Simulation summary

Formula & Symmetry & Theory & Remark & Energy above hull (E$_{hull}$) [meV per atom] \\
\hline
CeAm$_2$Po$_3$ & Immm, #71 & r2SCAN+rVV10 & One compound that might be among its lowest competing phases, Ce2Po (structure by analogy, space group Pnma, with 36 atoms in its primitive cell), went uncalculated, so the energy above the hull may be too low & 0.0 \\